DFT results

Crystal & Case & Functional & Remark & Result \\
\hline
monoanion/dianion couple of [TiCl$_5$(H$_2$O)] in water & - & ωB97M-V/SMD//B3LYP-D4 with 12 explicit outer waters & the method's mean absolute error on like measurements is 0.19 V & E° vs SHE 0.63 V \\
ZrO$_2$:Sc (Pca2₁, 12.5% cation-site substitution, 3.12% of O sites vacant for charge balance) & (001) film at 0% biaxial strain, one quasi-random Zr28Sc4O62 cell, uniform polarization reversal with oxygen crossing the cation planes, through Pbcm & DFT-PBEsol & the same calculation in r2SCAN+rVV10 missed its lab check; real films switch at far lower fields & E$_c$ (intrinsic, max. path slope, forward) 17.7 MV/cm; intrinsic E$_c$ from the steepest slope of the path (backward) 17.6 MV/cm \\
(0001) face of bare ruthenium & ordered monolayer of the carboxylic acid C7HF5O2 (R-COOH → RCOO* + ½ H2, R = pentafluorophenyl), 3.17 molecules per nm², 2 per cell & optB88-vdW on rev-vdW-DF2 geometries & this kind of calculation missed its lab check; such changes were mostly too negative; noisy by about 0.05 eV & work function shift relative to the uncoated surface 0.00 eV \\
dissociation of adsorbed SiBr$_3$N(CH$_3$)$_2$ into adsorbed N(CH$_3$)$_2$ and SiBr$_3$ on Si-terminated ZrSi$_2$(021) (lattice parameters c < a < b) & - & harmonic transition-state theory on rev-vdW-DF2 & this method missed its lab check on barriers; only an estimate, as no saddle converged & log10 k$_{fwd}$ (s⁻¹) at 200 °C 2.0; log10 k$_{fwd}$ (s⁻¹) at 300 °C 3.9; log10 k$_{fwd}$ (s⁻¹) at 400 °C 5.2; lg(k$_{rev}$/s⁻¹) at 300 °C, site-normalised, unit coverages -8.0; log10 of the reaction probability per gas-surface collision at 300 °C -8.0 \\